Simulation summary

Calculations on a surface Co atom (bonded to 9 Co, and to Cl of the adsorbate; level with the adsorbate-free surface's top heavy atom; one of 6 alike) beside reacted SOCl2 (split into S (on Co), O (on Co) and 2 × Cl (on Co)) on Co(0001) (clean surface) (coverage = 1.19/nm2) with r2SCAN+rVV10 (remark: other products may be lower) yield a minimum bond distance r_min(Co–Co) of 2.41 angstrom, a longest Co–Co bond length of 2.48 angstrom and a Co(surface)-Cl(adsorbate) bond distance of 2.33 angstrom.